Computed values

Formula & Space group & Case & Theory & Density of states within about 0.4 eV of the Fermi level [states/eV per atom] \\
\hline
tetragonal CoAl$_2$ & No. 139 & - & PW91 & 0.557 \\
beta-BiPd & - & [100] axis strained uniaxially by +1% & WC & 0.473 \\